Computed values

CCHCHCH(O)CC* → CCHCHCHO* + C2* on Mo(321) by harmonic transition-state theory on rev-vdW-DF2 (remark: this method missed its lab check on barriers; the barrier may be too low, as DFT didn't follow the whole path) -> log10 of the forward rate constant in s⁻¹ (200 °C) 8.4, log10 of the forward rate constant in s⁻¹ (300 °C) 9.3, log10 of the forward rate constant in s⁻¹ (400 °C) 9.9, log10 of the backward rate constant in s⁻¹ (300 °C, per site at unit coverages) 3.5
the reaction cyclo[C(C(C)(CH))CCC(CH3)(O)CHCH]* + O* → cyclo[C(C(C)2)CCC(CH3)(O)CHCH]* + OH* on Ru(10-11) by harmonic transition-state theory on r²SCAN+rVV10//rev-vdW-DF2 (remark: the same calculation in rev-vdW-DF2 missed its lab check on barriers) -> log10 of the forward rate constant in s⁻¹ (200 °C, per site at unit coverages) -6.4, log10 of the forward rate constant in s⁻¹ (300 °C, per site at unit coverages) -3.0, log10 of the forward rate constant in s⁻¹ (400 °C, per site at unit coverages) -0.5, log10 of the backward rate constant in s⁻¹ (300 °C, per site at unit coverages) 3.5